Computed values

Q: What does rev-vdW-DF2 give for the reaction Ru(tmm)(CO)3* → Ru(tmm)(CO)2* + CO* on Al-terminated RuAl(100) precovered with 1.9 tmm per nm² (1.61 nm² cell, tmm: trimethylenemethane)?
A: The ruthenium-carbon distance in the activated complex (bond being broken) is 2.73 angstrom, the transition-state imaginary-mode wavenumber with immobile slab atoms, sign dropped is 92 cm^-1, the net atomic Bader charges summed over the adsorbate in the transition state is -2.75 e and the zero-point energy contribution to the forward activation barrier is -0.03 eV.